DFT results

Formula & Space group & System & Functional & Result \\
\hline
Ag5Al3 & C2/m & (100) surface, 4.6 Å film & GGA-PBEsol & computed electronic band gap 0.00 eV \\
Ag2 In2 Se1 Te3 & C2, no. 5 & point defect I_Te (site 1 of 2), doped with 16.7% iodine & r2SCAN meta-GGA & a-axis lattice constant 14.29 Å; cell length b 6.488 Å; length of lattice vector c 6.470 Å; doped-site bond distance d_avg, averaged over the 4 nearest neighbours 3.066 Å; per-atom volume change ΔV/V_0 3.388 % \\
(110)-oriented O8 Pb2 Ti3 surface & C2/m, no. 12 & 10.6-Å-thick slab & GGA-PBEsol & surface energy 0.56 J m⁻² \\
(110)-oriented Cd1 Pb2 Sn1 Te4 surface & P4mm, no. 99 & 12.6-Å-thick slab & HSE06 hybrid DFT & EA 4.11 eV \\